Simulation summary

With PBEsol, we obtain for Ba3Al2MoO9 (P-3m1) (remark: doubtful: two programs disagree under PBEsol) a direction-averaged hole mass mh (harmonic mean) of 1.411 m0.
With TASK, we obtain for silver aluminum telluride (R-3m) a direction-averaged hole mass mh (harmonic mean) of 0.404 m0.
With PBEsol, we obtain for BaPbHfZrO6 (Cm) a direction-averaged hole mass mh (harmonic mean) of 1.156 m0, a maximum phonon frequency at Γ (simulation cell) of 797.1 cm-1 and a formation energy referenced to the Imm2 phases of BaPbHf2O6 and BaPbZr2O6 of -0.034 meV atom⁻¹.
With rVV10, we obtain for Sn6SiS8 (F-43m) (remark: doubtful) a direction-averaged hole mass mh (harmonic mean) of 0.947 m0.
Calculations on LiYTe2 (P3m1) with PBEsol yield a direction-averaged hole mass mh (harmonic mean) of 0.329 m0, an isotropic shear modulus μ (Hill approximation) of 7.81 GPa, a modulus of elasticity (Hill average) of 21.61 GPa, an elastic stiffness constant C11 of 61.20 GPa and an elastic stiffness constant C12 of 19.83 GPa.
Calculations on Li2GaScO4 (I-4) with r2SCAN (remark: doubtful) yield a direction-averaged hole mass mh (harmonic mean) of 8.581 m0.
With LDA, we obtain for YHSe2 (P2_1/m) a direction-averaged hole mass mh (harmonic mean) of 0.464 m0.
Calculations on Ga5Al3P8 (P3m1) with EV93 yield a direction-averaged hole mass mh (harmonic mean) of 0.367 m0.
With LDA, we obtain for AgYSSe (R3m) a direction-averaged hole mass mh (harmonic mean) of 0.286 m0.
Calculations on CsMgAuTe2 (Cmme) with PBEsol (remark: doubtful) yield a direction-averaged hole mass mh (harmonic mean) of 0.601 m0.
Calculations on In3Al4P6As (R3m) with r2SCAN yield a direction-averaged hole mass mh (harmonic mean) of 0.341 m0.
Calculations on Sr2BiSbO6 (R-3) with r2SCAN+D4 yield a direction-averaged hole mass mh (harmonic mean) of 1.057 m0 and a maximum phonon frequency at Γ (simulation cell) of 689.8 cm-1.
Calculations on CsRb2K3TeS2Se3 (P1) with HISS yield a direction-averaged hole mass mh (harmonic mean) of 2.818 m0, an isotropic shear modulus μ (Hill approximation) of 7.53 GPa, a modulus of elasticity (Hill average) of 19.35 GPa, a maximum phonon frequency at Γ (simulation cell) of 389.7 cm-1, a formation energy referenced to the R3 phases of Rb3K3TeS2Se3 and Cs3K3TeS2Se3 of 1.573 meV atom⁻¹ and a ν_VRH of 0.286.
Calculations on Sn2SiN4 (P2_1/m) with r2SCAN yield a direction-averaged hole mass mh (harmonic mean) of 1.653 m0, a maximum phonon frequency at Γ (simulation cell) of 955.3 cm-1 and a formation energy referenced to the P63/m phases of Si3N4 and Sn3N4 of 88.34 meV atom⁻¹.
With PBEsol, we obtain for LiMgSb (P6_3mc) a direction-averaged hole mass mh (harmonic mean) of 0.219 m0, an isotropic shear modulus μ (Hill approximation) of 16.87 GPa, a modulus of elasticity (Hill average) of 43.34 GPa, an elastic stiffness constant C11 of 70.04 GPa and an elastic stiffness constant C12 of 35.26 GPa.
Calculations on SrN3I (P2_1/m) with r2SCAN (remark: doubtful) yield a direction-averaged hole mass mh (harmonic mean) of 0.876 m0.
With PBEsol, we obtain for MgCdSi2SbP3 (P1) a direction-averaged hole mass mh (harmonic mean) of 0.274 m0, an isotropic shear modulus μ (Hill approximation) of 30.87 GPa, a modulus of elasticity (Hill average) of 80.49 GPa, a maximum phonon frequency at Γ (simulation cell) of 467.2 cm-1, a formation energy referenced to the I-4 phases of MgCdSi2P4 and MgCdSi2Sb4 of 28.03 meV atom⁻¹ and a ν_VRH of 0.304.
With LDA, we obtain for CsNaMg2As2 (P4mm) a direction-averaged hole mass mh (harmonic mean) of 0.545 m0, an isotropic shear modulus μ (Hill approximation) of 12.01 GPa, a modulus of elasticity (Hill average) of 30.91 GPa, an elastic stiffness constant C11 of 68.18 GPa and an elastic stiffness constant C12 of 5.14 GPa.
Calculations on PbTi2SnO6 (Amm2) with mBEEF (remark: doubtful) yield a direction-averaged hole mass mh (harmonic mean) of 0.790 m0.
With PBEsol, we obtain for Ba2AuO2I (R-3m) (remark: doubtful) a direction-averaged hole mass mh (harmonic mean) of 3.962 m0.
Calculations on VNIF3 (P-1) with rVV10 (remark: doubtful) yield a direction-averaged hole mass mh (harmonic mean) of 2.673 m0.
With PBEsol, we obtain for BeZn4Se4Te (Cm) (remark: doubtful) a direction-averaged hole mass mh (harmonic mean) of 0.274 m0.
With PBEsol+D3, we obtain for Mg3HgO4 (Cmmm) (remark: doubtful) a direction-averaged hole mass mh (harmonic mean) of 0.899 m0.
Calculations on HgCd5S3Se3 (P3m1) with r2SCAN yield a direction-averaged hole mass mh (harmonic mean) of 0.268 m0.
With BLYP, we obtain for LiHfNO (Pmmn) (remark: doubtful) a direction-averaged hole mass mh (harmonic mean) of 0.435 m0.
Calculations on Sn2SiS2Se4 (P3m1) with r2SCAN+D3(BJ) yield a direction-averaged hole mass mh (harmonic mean) of 0.565 m0.
With PBEsol, we obtain for NaHgBiBr3Cl3 (P1) a direction-averaged hole mass mh (harmonic mean) of 1.871 m0, an isotropic shear modulus μ (Hill approximation) of 4.61 GPa, a modulus of elasticity (Hill average) of 12.02 GPa, a ν_VRH of 0.305, a longitudinal sound speed in the polycrystalline material of 1.923 km s⁻¹ and a transverse sound velocity vt of the polycrystalline aggregate of 1.018 km s⁻¹.
With BLYP+D3, we obtain for KBa2PO (P4/mmm) a direction-averaged hole mass mh (harmonic mean) of 0.199 m0.
With r2SCAN+SOC, we obtain for LiMgRhH6 (F-43m) a direction-averaged hole mass mh (harmonic mean) of 0.635 m0.
Calculations on Cs3PS3 (R3m) with MS0 (remark: doubtful) yield a direction-averaged hole mass mh (harmonic mean) of 2.609 m0.
With r2SCAN, we obtain for Ba4SrAu2S7O (Cm) a direction-averaged hole mass mh (harmonic mean) of 0.831 m0 and a formation energy referenced to the I4/mmm phases of Ba4SrAu2O8 and Ba4SrAu2S8 of 32.10 meV atom⁻¹.
With OFR2, we obtain for Cd3Zn3S4Te2 (P3m1) a direction-averaged hole mass mh (harmonic mean) of 0.272 m0.